Calculated properties

Q: What does DFT (r2SCAN) give for a Vac_Ta^0 center (8-fold site) in Ta4Ru5Zn in P4/mmm (40 atoms/cell)?
A: The electronic DOS in a window of about ±0.4 eV centered on the Fermi energy is 0.548 states/eV per atom.

Q: What does WC give for Ba2CuPoO6 in Fm-3m?
A: The electronic DOS in a window of about ±0.4 eV centered on the Fermi energy is 0.341 states/eV per atom.

Q: What does optB88-vdW give for Ag3Au5Sn in Imm2?
A: The electronic DOS in a window of about ±0.4 eV centered on the Fermi energy is 0.282 states/eV per atom.

Q: What does DFT (PBEsol) give for Nb substituting for Y in tetragonal YC2 in I4/mmm (1 in 8)?
A: The electronic DOS in a window of about ±0.4 eV centered on the Fermi energy is 0.264 states/eV per atom.

Q: What does DFT (r2SCAN) give for a neutral O vacancy in Ti6NO2 in P-31m (27-atom cell)?
A: The electronic DOS in a window of about ±0.4 eV centered on the Fermi energy is 0.622 states/eV per atom.

Task: estimate the DFT (r2SCAN) result for Sc4As3Se in Pm-3m.
Answer: electronic DOS in a window of about ±0.4 eV centered on the Fermi energy 0.252 states/eV per atom, G_VRH 62.88 GPa, Hill Young's modulus E_H 153.9 GPa, elastic stiffness coefficient c11 207.7 GPa, elastic stiffness coefficient c12 35.26 GPa and elastic stiffness coefficient c44 50.80 GPa

Q: What does rMS-RPBEl give for LaScNi2Sn2 in C2/m?
A: The electronic DOS in a window of about ±0.4 eV centered on the Fermi energy is 0.558 states/eV per atom.

Task: estimate the AM05 result for a Vac_Sr^0 center (next to 4 Ge, 4 Mg and 1 Si) in Sr2Mg2SiGe in P4mm (24 atoms/cell).
Answer: electronic DOS in a window of about ±0.4 eV centered on the Fermi energy 0.356 states/eV per atom

Q: What does DFT-LDA give for a Vac_Se^0 center (site 3 of 3) in TaWSe3Te in P-6m2 (36 atoms/cell)?
A: The electronic DOS in a window of about ±0.4 eV centered on the Fermi energy is 0.494 states/eV per atom.

Task: estimate the DFT (r2SCAN) result for Ag substituting for Au (next to 2 In, 2 Sb and 2 Sn) in Au4InSnSb2 in I4/mmm (1 in 16).
Answer: electronic DOS in a window of about ±0.4 eV centered on the Fermi energy 0.455 states/eV per atom

Task: estimate the DFT (PBEsol) result for Ca2Ag in I4/mmm.
Answer: electronic DOS in a window of about ±0.4 eV centered on the Fermi energy 0.835 states/eV per atom

Task: estimate the DFT (PBEsol) result for Se substituting for N in δ′-Ti2N in I41/amd (1 in 10).
Answer: electronic DOS in a window of about ±0.4 eV centered on the Fermi energy 0.531 states/eV per atom